DFT results

Formula; Case; Functional; Remark; Result
H₃PO₄-mediated Si–Ge bond hydrolysis in Si(GeH₃)(OH)₂–GeH₃ (SiGe cluster model) in water; with 3 extra explicit water molecules and 1 M etchant, via an associative route; ωB97M-V/C-PCM//B3LYP-D4; this method missed its lab check; "Gibbs energy of the reactant complex relative to the separated reactants (25 °C) 17.3 kJ/mol; Gibbs energy of the first transition state relative to the separated reactants (Si-O forms, 25 °C) 80.5 kJ/mol; Gibbs energy of the first intermediate relative to the separated reactants (adduct, 25 °C) 79.3 kJ/mol; Gibbs energy of the second transition state relative to the separated reactants (Si-Ge breaks and H transfer, 25 °C) 81.9 kJ/mol; Gibbs energy of the second intermediate relative to the separated reactants (with the bond broken and a new group on the center, 25 °C) 65.5 kJ/mol; Gibbs energy of the third transition state relative to the separated reactants (2 H transfers, 25 °C) 74.5 kJ/mol"
hydrolytic cleavage of the Ge-Ge bond of GeH(GeH₃)(OH)-GeH₃ in liquid water (cluster model for Ge); +3 explicit H2O, pure H2O, direct, no adduct; LC-ωPBE-D3(BJ)/SMD//B3LYP-D4; this method missed its lab check; "Gibbs energy of the reactant complex relative to the separated reactants (25 °C) 10.8 kJ/mol; Gibbs energy of the first transition state relative to the separated reactants (Ge-O forms and Ge-Ge breaks, 25 °C) 156.0 kJ/mol; Gibbs energy of the intermediate relative to the separated reactants (with the bond broken and a new group on the center, 25 °C) 140.1 kJ/mol; Gibbs energy of the product complex relative to the separated reactants (25 °C) 10.7 kJ/mol"
aqueous cleavage of the Ga-O bond of Ga(OH)2(H2O)-OSn(OH)3 (a cluster model of an oxide of In, Ga, Zn or Sn, such as IGZO or ITO) by oxalic acid; 3 additional explicit water molecules, 1 M etchant, pathway in which the metal first binds the incoming group; ωB97M-V/C-PCM//B3LYP-D4; "this method missed its lab check; includes the metal's uptake of water; the metal may hold too few waters; forms with a further bridge, which can be much lower, were left out"; "Gibbs energy of the reactant complex relative to the separated reactants (25 °C) -64.7 kJ/mol; Gibbs energy of the first transition state relative to the separated reactants (Ga-O forms, 25 °C) -64.2 kJ/mol; Gibbs energy of the first intermediate relative to the separated reactants (with the bond whole and a new group other than water on the metal, 25 °C) -78.6 kJ/mol; Gibbs energy of the second transition state relative to the separated reactants (Ga-O forms, 25 °C) -65.3 kJ/mol; Gibbs energy of the second intermediate relative to the separated reactants (with the bond whole and a new group other than water on the metal, 25 °C) -134.8 kJ/mol; Gibbs energy of the third transition state relative to the separated reactants (Ga-O breaks, 25 °C) -72.6 kJ/mol"
aqueous cleavage of the In-O bond of [In(OH)3-OSi(OH)3]⁻ (a cluster model of a silicate of In) by water; pure-water hydrolysis, 3 explicit water molecules added; r2SCAN-D4/SMD//B3LYP-D4; "this method missed its lab check; includes the metal's uptake of water; the metal may hold too few waters; forms with a further bridge, which can be much lower, were left out"; "Gibbs energy of the reactant complex relative to the separated reactants (25 °C) -14.6 kJ/mol; Gibbs energy of the transition state relative to the separated reactants (In-O breaks, 25 °C) 9.3 kJ/mol; Gibbs energy of the product complex relative to the separated reactants (25 °C) -2.2 kJ/mol"
HF-assisted hydrolysis of the Si–Si bond in the silicon cluster model Si(OH)₃-SiH₃ in aqueous solution; with 3 extra explicit water molecules and 1 M etchant, via an associative route; ωB97M-V/SMD//B3LYP-D4; this method missed its lab check; "Gibbs energy of the reactant complex relative to the separated reactants (25 °C) 21.6 kJ/mol; Gibbs energy of the intermediate relative to the separated reactants (adduct, 25 °C) 66.0 kJ/mol; Gibbs energy of the second transition state relative to the separated reactants (Si-Si breaks and 5 H transfers, 25 °C) 105.4 kJ/mol; Gibbs energy of the product complex relative to the separated reactants (25 °C) -93.6 kJ/mol"
Hf(OH)₃-OSi(OH)₃ + OH⁻ reaction in water (Hf–O bond breaking, Hf silicate cluster model); 3 additional explicit water molecules, 1 M etchant, hydrolysis; LC-ωPBE-D3(BJ)/SMD//B3LYP-D4; "this method missed its lab check; includes the metal's uptake of water; the metal may hold too few waters; forms with a further bridge, which can be much lower, were left out"; "Gibbs energy of the reactant complex relative to the separated reactants (25 °C) -78.0 kJ/mol; Gibbs energy of the transition state relative to the separated reactants (Hf-O breaks, 25 °C) -25.4 kJ/mol; Gibbs energy of the product complex relative to the separated reactants (25 °C) -61.4 kJ/mol"